DFT results

At the PET-OMAD-S (machine-learned potential) level, C4NbSiTa2 (P3m1, No. 156) shows a ΔE_f of 0.1 eV/atom.
According to PBEsol, GaNbO6Sr2 (I4/m, No. 87) has a ΔE_f of -2.8 eV/atom.
According to RPA@r²SCAN, CdLi5 (P-62m, No. 189) (remark: doubtful: it includes the strain energy of another functional's geometry) has a ΔE_f of -0.1 eV/atom.
At the rSCAN level, zinc-blende ZnSe (F-43m, No. 216) (initialized as B3 (zinc blende)) (remark: doubtful: it includes the strain energy of another functional's geometry) shows a ΔE_f of -0.9 eV/atom. Measurements on it find a formation enthalpy of -163.18 kJ/mol.
According to LDA, TiMoSnS6 (R3) (remark: doubtful: it includes the strain energy of another functional's geometry) has a ΔE_f of -0.9 eV/atom.
According to HSE06, Ca2C3 (Pnnm) has a ΔE_f of -0.1 eV/atom.
According to LDA, PbRhS (P21/c, No. 14) has a ΔE_f of -0.5 eV/atom.
At the r²SCAN+D3(BJ) level, Ti2SiBiTe2 (P-4m2) shows a ΔE_f of -0.4 eV/atom.
At the HSE06+D3(BJ) level, GaSeTeTl (R3m, No. 160) shows a ΔE_f of -0.3 eV/atom.
According to PET-MAD-S 1.6 (machine-learned potential), Mo4Si3W (I4/mcm, No. 140) has a ΔE_f of -0.4 eV/atom.
According to SCAN, Sc2ZnSb4 (P-4m2) (remark: doubtful: it includes the strain energy of another functional's geometry) has a ΔE_f of -0.5 eV/atom.
At the HSE06 level, Cd3S2Te (Immm, No. 71) (remark: doubtful: it includes the strain energy of another functional's geometry) shows a ΔE_f of -0.5 eV/atom.
According to WC, LiO4RbW (P63, No. 173) (remark: doubtful: it includes the strain energy of another functional's geometry) has a ΔE_f of -2.3 eV/atom.
According to MACE-MPA-0 (machine-learned potential), NbO3 (P21/m, No. 11) (remark: doubtful: it includes the strain energy of another functional's geometry) has a ΔE_f of -1.9 eV/atom.
According to PBEsol, Ca2GeSe4 (P21/m, No. 11) has a ΔE_f of -1.2 eV/atom.
According to SevenNet-l3i5 (machine-learned potential), Fe3NiSi4 (R3, No. 146) has a ΔE_f of -0.6 eV/atom.
According to MACE-MPA-0 (machine-learned potential), ordered Mg0.8Hg0.2S (R-3m, No. 166) has a ΔE_f of -1.1 eV/atom.
At the r2SCAN level, AuIn2Mg2PdZr2 (P-4m2, No. 115) shows a ΔE_f of -0.4 eV/atom.
At the PET-OMat-S (machine-learned potential) level, ordered Mg0.2Zn0.8Se (I4/mmm, No. 139) shows a ΔE_f of -0.6 eV/atom.
According to r²SCAN+SOC, CPb2Si (R3m, No. 160) has a ΔE_f of 0.6 eV/atom.
According to PET-OMat-S (machine-learned potential), Ti3Si (Pm-3n) has a ΔE_f of -0.5 eV/atom.
At the r2SCAN level, HgMgS3Zn (Imm2, No. 44) shows a ΔE_f of -0.9 eV/atom.
According to LDA, As4Ca (P21/c, No. 14) (remark: doubtful: it includes the strain energy of another functional's geometry) has a ΔE_f of -0.4 eV/atom.
At the BLYP level, Ga3AlBSb5 (R3m) (remark: doubtful: it includes the strain energy of another functional's geometry) shows a ΔE_f of 0.0 eV/atom.
According to MACE-MPA-0 (machine-learned potential), C4MoNbSi2 (P3m1, No. 156) has a ΔE_f of 0.1 eV/atom.
According to SevenNet-0 (machine-learned potential), Mo3Ni2AgAl15 (Cm) has a ΔE_f of -0.2 eV/atom.
At the r2SCAN level, AgBaBr6 (R-3m, No. 166) shows a ΔE_f of -1.1 eV/atom.
According to MACE-MPA-0 (machine-learned potential), CuSbS2 (R3m) has a ΔE_f of 0.0 eV/atom. When CuSbS2 (Pnma) is measured, the formation enthalpy is -119 kJ/mol, or -0.308 eV/atom (298 K, EMF).
According to r2SCAN, Co4NbSc (F-43m, No. 216) has a ΔE_f of -0.1 eV/atom.
According to rSCAN, P4Ta3 (Immm, No. 71) (remark: doubtful: it includes the strain energy of another functional's geometry) has a ΔE_f of -0.7 eV/atom.
At the r²SCAN+D3(BJ) level, TaPtSe4 (P-3m1) (P-3m1 order with 50% unlike pairs) shows a ΔE_f of -0.6 eV/atom.
According to PBEsol, PdSn6 (P4/mmm, No. 123) has a ΔE_f of -0.1 eV/atom.